When the (110) face of L10 NiCo (slab thickness = 6.9 Å) is calculated with DFT-LDA, the density of states within about 0.2 eV of the Fermi energy is 1.357 states/eV per atom, the spin polarization near the Fermi level is -80.42 % and the largest atomic spin magnetic moment is 1.791 μ_B.